Task: estimate the DFT-LDA result for fluorine substituting for oxygen (3-fold site) in InCu₇O₄ [C2/m, no. 12] (1 out of 8) (remark: doubtful: it includes the strain energy of another functional's geometry).
Answer: substitution energy 0.34 eV

Task: estimate the DFT (PBE) result for Sn substituting for Y in YF3 [Pm-3m] (1 in 8).
Answer: substitution energy 7.83 eV

Task: estimate the DFT (PBEsol) result for lithium substituting for copper in YCu₂Er [Fm3̄m, no. 225] (1 out of 16) (remark: doubtful).
Answer: substitution energy 0.61 eV

Q: What does SevenNet-0 (machine-learned potential) give for zinc substituting for indium in Heusler LuCu₂In (1 out of 8)?
A: The substitution energy is 0.30 eV.